First-principles data

formula & symmetry & case & theory & result \\
\hline
ordered CrSeCl$_{0.5}$I$_{0.5}$ & Pmm2 & - & PBEsol+DMFT & largest lasting moment of a d shell in the paramagnet 3.264 μB; largest instantaneous moment of a d shell 3.465 μB \\
CuAl8 & I4/mmm & +1% biaxial strain in the (001) plane & EAM (force field) & volume 15.0 Å³/atom \\
InAl$_{2}$N$_{3}$ & Amm2 & - & PBEsol & volume 11.6 Å³/atom \\
Ba$_{2}$TiNbO$_{6}$ & P4/mmm & - & WC & density of states within about 0.2 eV of the Fermi level 0.209 states/eV per atom \\